DFT (r2SCAN) run on reduced-density amorphous InGaZnO4 (ρ = 5.53 g cm⁻³), In atom (bonded to 6 O; 3.09 Å from the defect) at interstitial H (charge -1; as H on metal; nearest metals In at 2.0 Å, In at 2.0 Å, Zn at 2.4 Å, Zn at 2.9 Å and In at 3.1 Å) (remark: such values missed their lab check, which had only other elements; a learned potential made the glass; usually not the lowest form at this charge) finished: ¹¹⁵In nuclear quadrupole coupling constant (C_Q) = -312 MHz, quadrupole asymmetry parameter η = 0.65
HSE06 on r²SCAN geometries run on amorphous InGaZnO_x (In/Ga/Zn molar ratio 2/1/1), In atom (bonded to 6 O; 2.81 Å from the defect) at interstitial H (charge +1; as a hydroxyl; nearest metals In at 2.5 Å, Ga at 2.7 Å, In at 2.7 Å, In at 2.8 Å and In at 3.1 Å) (remark: such values missed their lab check, which had only other elements; a learned potential made the glass) finished: ¹¹⁵In nuclear quadrupole coupling constant (C_Q) = -227 MHz
LAK on r²SCAN geometries run on amorphous In-Ga-Zn oxide (In:Ga:Zn = 5:1:3), In atom (with a share of the trapped electrons; neighbours O at 2.12, 2.27, 2.29, 2.34 and 2.36 Å; nearest metal Zn at 2.84 Å; 2.01 Å from the defect) at an O vacancy (charge 0; the missing O was bonded to 3 In; nearest metals In at 2.0 Å, Zn at 2.2 Å, In at 2.4 Å, In at 2.5 Å and In at 2.9 Å) (remark: such values missed their lab check, which had only other elements; a learned potential made the glass; the structure isn't a minimum in HSE06; it may ionize in a larger cell) finished: ¹¹⁵In nuclear quadrupole coupling constant (C_Q) = -186 MHz, quadrupole asymmetry parameter η = 0.71
LAK on r²SCAN geometries run on amorphous In-Ga-Zn oxide (In:Ga:Zn = 4:1:1), In atom (bonded to 6 O; 4.00 Å from the defect) at interstitial H (charge -1; as H on metal; nearest metals Zn at 1.6 Å, In at 1.8 Å, In at 3.0 Å, Ga at 3.2 Å and In at 3.2 Å) (remark: such values missed their lab check, which had only other elements; a learned potential made the glass; usually not the lowest form at this charge) finished: ¹¹⁵In nuclear quadrupole coupling constant (C_Q) = -101 MHz
HSE06 on r²SCAN geometries run on amorphous InGaZnO_x (In/Ga/Zn molar ratio 3/1/2), In atom (with a share of the trapped electrons; neighbours O at 2.22, 2.30, 2.31 and 2.42 Å; nearest metal Ga at 2.57 Å; 2.07 Å from the defect) at an O vacancy holding one H (charge -1; as H on metal; the missing O was bonded to 2 In, 1 Ga and 1 Zn; nearest metals Ga at 1.9 Å, Zn at 1.9 Å, In at 2.1 Å, In at 2.3 Å and In at 3.7 Å) (remark: such values missed their lab check, which had only other elements; a learned potential made the glass; metals trap two of the electrons, and in HSE06 such forms are almost never as stable as charge +1) finished: ¹¹⁵In nuclear quadrupole coupling constant (C_Q) = -314 MHz, quadrupole asymmetry parameter η = 0.37
LAK on r²SCAN geometries run on amorphous InGaZnO_x (In/Ga/Zn molar ratio 10/1/1), In atom (bonded to 6 O at 2.07 to 2.43 Å), defect-free, quenched sample 3 (remark: such values missed their lab check, which had only other elements; a learned potential made the glass) finished: ¹¹⁵In nuclear quadrupole coupling constant (C_Q) = -198 MHz
HSE06 on r²SCAN geometries run on amorphous InGaZnO_x (In/Ga/Zn molar ratio 5/1/6), In atom (bonded to 7 O; 3.93 Å from the defect) at an O vacancy (charge +2; the missing O was bonded to 1 In and 3 Zn; nearest metals Zn at 2.0 Å, In at 2.3 Å, Zn at 2.4 Å, Zn at 2.5 Å and In at 3.6 Å) (remark: such values missed their lab check, which had only other elements; a learned potential made the glass) finished: ¹¹⁵In nuclear quadrupole coupling constant (C_Q) = 223 MHz
r²SCAN with semicore states run on amorphous In-Zn oxide (In:Zn = 1:1), In atom (bonded to 6 O at 2.11 to 2.47 Å), defect-free, quenched sample 3 (remark: such values missed their lab check, which had only other elements; a learned potential made the glass) finished: ¹¹⁵In nuclear quadrupole coupling constant (C_Q) = 118 MHz